Computed values

| compound | case | theory | remark | last normal stress before it first gives way [GPa] |
|---|---|---|---|---|
| interstitial O at the Σ5 (210)[001] symmetric tilt grain boundary in fcc Cu | one O atom per 0.14 nm² of boundary, pulled along its normal at 0 K with the lateral lattice held, 30-site bicrystal 3.6 Å across at its narrowest with boundaries 12 Å apart | r2SCAN | not checked against measurements | 0.8 |